Computed values

Task: estimate the DFT-r2SCAN result for a Ge dopant on an Al site (Ge_Al) (site 2 of 2) in rhombohedral Al₂B₄N₅As [R3, rhombohedral] (1/8 substitution).
Answer: lattice constant a 4.978 Å, lattice constant c 15.28 Å, mean distance from the doped site to its 4 nearest neighbours 1.971 Å and change in volume per atom 0.416 %

Task: estimate the DFT-PBEsol result for a Zn dopant on a Co site (Zn_Co) in rhombohedral intermetallic Sc₂Co₃Pt [R-3m, rhombohedral] (8.33% Zn-doped).
Answer: lattice constant a 4.826 Å, lattice constant c 12.67 Å, mean distance from the doped site to its 12 nearest neighbours 2.719 Å and change in volume per atom 0.897 %

Q: What does DFT-PBEsol give for full-Heusler TiMn₂Al?
A: The lattice constant a is 5.879 Å.

Q: What does DFT-r2SCAN give for monoclinic ordered In₀.₇₅Al₀.₂₅N [Pm, monoclinic]?
A: The lattice constant a is 5.553 Å, the lattice constant b is 3.418 Å and the lattice constant c is 11.94 Å.

Task: estimate the DFT-r2SCAN result for a Cs dopant on a Rb site (Cs_Rb) in tetragonal rubidium fluoride RbF₂ [I4/mmm, tetragonal] (1/8 substitution).
Answer: lattice constant a 3.927 Å, lattice constant c 7.332 Å, mean distance from the doped site to its 10 nearest neighbours 2.887 Å and change in volume per atom 0.807 %

Q: What does r²SCAN+D3(BJ) give for N substituting for S (site 5 of 7) in W3Mo2S7Se3 [Cm] (1 in 14)?
A: The lattice constant a is 23.99 Å, the lattice constant b is 3.200 Å, the lattice constant c is 7.272 Å, the mean distance from the doped site to its 3 nearest neighbours is 2.001 Å and the change in volume per atom is -0.772 %.

Q: What does DFT-r2SCAN give for Pb substituting for Ti in HfTi2N [Cmmm] (1 in 18)?
A: The lattice constant a is 4.605 Å, the lattice constant b is 8.538 Å, the lattice constant c is 3.065 Å, the mean distance from the doped site to its 2 nearest neighbours is 2.554 Å and the change in volume per atom is 1.661 %.

Task: estimate the DFT-r2SCAN result for a Nb dopant on an In site (Nb_In) in CuAu-type copper indium disulfide (1/8 substitution).
Answer: lattice constant a 3.952 Å, lattice constant c 5.407 Å, mean distance from the doped site to its 4 nearest neighbours 2.364 Å and change in volume per atom -0.485 %

Q: What does DFT-PBEsol give for rhombohedral intermetallic PdNi₆ [R-3m, rhombohedral]?
A: The lattice constant a is 2.520 Å and the lattice constant c is 42.47 Å.

Task: estimate the DFT-PBEsol result for orthorhombic Ag₃TaSe₂Te₂ [Cmm2, orthorhombic].
Answer: lattice constant a 8.512 Å, lattice constant b 9.042 Å and lattice constant c 6.200 Å

Q: What does DFT-r2SCAN give for a Pb dopant on a Sn site (Pb_Sn) (next to 1 Ge and 3 Sn) in monoclinic Sn₅Ge₂Si₅ [Pm, monoclinic] (1/10 substitution)?
A: The lattice constant a is 7.334 Å, the lattice constant b is 4.193 Å, the lattice constant c is 10.39 Å, the mean distance from the doped site to its 4 nearest neighbours is 2.748 Å and the change in volume per atom is 0.599 %.

Q: What does DFT-r2SCAN give for tetragonal Sr₄AgPtPd₆Al₈ [I-42m, tetragonal] (remark: doubtful: the k-mesh, or the interpolation on it, may be too coarse)?
A: The lattice constant a is 6.347 Å and the lattice constant c is 20.13 Å.

Q: What does DFT-r2SCAN give for Pt substituting for Pb in PbO2 [Pnma] (1 in 8)?
A: The lattice constant a is 8.171 Å, the lattice constant b is 3.443 Å, the lattice constant c is 5.613 Å, the mean distance from the doped site to its 7 nearest neighbours is 2.173 Å and the change in volume per atom is -1.875 %.

Task: estimate the DFT-r2SCAN result for a Pb dopant on an Al site (Pb_Al) in tetragonal intermetallic YSc₂Al [P4mm, tetragonal] (1/8 substitution).
Answer: lattice constant a 3.409 Å, lattice constant c 8.477 Å, mean distance from the doped site to its 12 nearest neighbours 3.240 Å and change in volume per atom 1.062 %

Q: What does DFT-r2SCAN give for a Hf dopant on a W site (Hf_W) in tetragonal tungstic oxide [P4/nmm, tetragonal] (1/8 substitution)?
A: The lattice constant a is 5.383 Å, the lattice constant c is 3.938 Å, the mean distance from the doped site to its 5 nearest neighbours is 2.021 Å and the change in volume per atom is 2.337 %.

Task: estimate the DFT-r2SCAN result for a Zn dopant on a Hg site (Zn_Hg) in zinc-blende mercuric selenide [F-43m, cubic] (1/16 substitution).
Answer: lattice constant a 6.158 Å, mean distance from the doped site to its 4 nearest neighbours 2.480 Å and change in volume per atom -1.657 %